Simulation summary

formula, symmetry, system, method, remark, result
Si dangling bond back-bonded to three Si atoms near the HfO2/Si(001) interface, -, "0.6 Å into the Si from interface 1, the upper (001) face of Si against HfO2, total charge 0, reaction: Si-H + NH3 → Si-NH2 + H2", RPBE + transition-state theory with a kT/h prefactor, one path at one site in one model; the bonds that change differ from those named; not checked against measurements, log10 of the zero-point-corrected forward rate per second (at 125 °C) 9.2; log10 of the zero-point-corrected forward rate per second (at 400 °C) 11.0; log10 of the zero-point-corrected reverse rate per second (at 125 °C) 5.7; log10 of the zero-point-corrected reverse rate per second (at 400 °C) 8.9
monoclinic HfO2, P21/c, "C on O's site next to Ca on Hf's site, in its lowest form at each charge", r²SCAN, not checked against measurements, "relaxation volume (charge -1, Fermi level at the valence band top) 11.7 Å³; relaxation volume (charge -1, Fermi level at the conduction band bottom) 10.8 Å³"
gas-phase dissociation Pt(MeCp)HMe2 → PtHMe2 + MeCp, -, -, ωB97M-V//ωB97X-D3(BJ), not checked against measurements, bond dissociation energy at 0 K 3.36 eV
one S atom on free-standing graphene with a trivacancy, -, -, HSE06-D3(BJ) on r2SCAN+rVV10 geometries, "r2SCAN+rVV10 missed the one such barrier measured; bonds of the sheet break open; only between two bound sites, not for getting free; the top is a crossing of two spin states, not a saddle; leaving the opening costs more; partly strain, at r2SCAN+rVV10's lattice constant", barrier to pass through the sheet from where it lands 0.42 eV
single Au adatom at a close-packed step of fcc Co(100), -, -, RPBE, the same calculation in r2SCAN+rVV10 missed its lab check on barriers, "hopping barrier on the upper terrace 0.348 eV; hopping barrier along the step's foot 0.161 eV; barrier for descending the step by a hop, from its upper edge 0.485 eV; Ehrlich-Schwoebel barrier by a hop (descent saddle less terrace saddle) 0.100 eV; barrier for descending the step by exchange, from its upper edge 0.975 eV; Ehrlich-Schwoebel barrier by exchange (descent saddle less terrace saddle) 0.590 eV"
clean InAs(110), -, "reaction CBr4(g) → CBr3* + Br* (dissociative adsorption; CBr3 goes to the In atom and Br to the As atom) at two bonded surface atoms (bare In and bare As), 1.57 nm² cell", r2SCAN+rVV10, not checked against measurements; other bonds change too, reaction energy (from the separated reactants to the product) -0.86 eV
one additional S atom incorporated in an amorphous TiSi matrix, -, mean across supercells, r2SCAN on a learned potential's geometries, "a learned potential made the glass; too high, as those sites weren't relaxed in DFT", median energy of its other sites above the most stable 2.46 eV
"Al2O3 (amorphous, bare surface)", -, "surface O atom (bonded to 3 Al, and to Ga of the adsorbate; 0.5 Å below the adsorbate-free surface's top heavy atom) beside reacted GaMe3 (split into C2H6Ga (on O) and CH3 (on Al)), 0.90 nm⁻² coverage", PBEsol ΔSCF on r2SCAN+rVV10 geometries, "its lab check passed, but had no case like this; one small patch, and a learned potential made the glass; other products may be lower", "core-level O 1s binding energy (from the vacuum level of the adsorbate-free surface, calibrated to one measured line) 536.63 eV; core-level O 1s binding-energy shift (relative to the substrate's own line) -0.26 eV"
the reaction (CH3)2NNH2* → CH3N(CH2)NH2* + H* on Rh(111) precovered with 2.5 Me-amd per nm², -, "1.57 nm² cell, Me-amd: N,N'-dimethylacetamidinate", RPBE//rev-vdW-DF2, any barrier to entering the layer is left out, energy of the transition state relative to the gas-phase reactant 1.79 eV
zinc-blende GaAs, F-43m, "O on As's site next to Si on As's site, charge 0, Cs symmetry, atom: the defect's O, with 3 Ga as neighbours", r²SCAN, -, "single-atom (Einstein) wavenumber (stiffest axis, with all other atoms held) 379 cm-1; single-atom (Einstein) wavenumber (middle axis, with all other atoms held) 375 cm-1; single-atom (Einstein) wavenumber (softest axis, with all other atoms held) 251 cm-1"
NH2NH(ads) on Ir(211) at a preadsorbed hfac coverage of 1.6 nm⁻², -, "1.82 nm² cell, hfac: hexafluoroacetylacetonate", rev-vdW-DF2, this method missed its lab check on clean surfaces, formation energy (against NH3(g) and H2(g)) -0.11 eV
α-cristobalite SiO2(101) with a single-silanol density of 4.9 nm⁻², -, "band of the antisymmetric deformation of CH3 bonded to N (12 modes per cell) at the reacting site after the step O-SiMe3* + Sn(NMe2)4 → O-Sn(NMe2)3* + SiMe3(NMe2) (earlier: SiMe3(NMe2) binds at O-H and loses NMe2 as HNMe2), 1.6 nm² surface cell", GGA-PBEsol, "not checked against measurements; the product may have lower forms; rough, from few k-points", "infrared intensity (per cell, summed over both in-plane directions) 110 km/mol"